## lithium magnesium borate (No. 2)
PBEsol results
v_t (polycrystal): 4.305 km/s
Debye temperature Θ_D from the average sound velocity: 673.7 K